Calculated properties

* ordered Mg0.25Zn0.75O [Pm-3m], P-for-O substitution (P_O) (next to 2 Mg and 4 Zn), 1 of 16 replaced: r²SCAN (remark: doubtful: the moment doesn't fit the electron count, so bands are partly filled on this k-mesh) net spin moment of the cell 0.852 μB, largest spin moment on one atom 0.165 μB
* wurtzite AlN [P63mc], neutral N vacancy defect (Vac_N), 48-atom simulation cell: GGA-PBEsol net spin moment of the cell 0.999 μB, largest spin moment on one atom 0.086 μB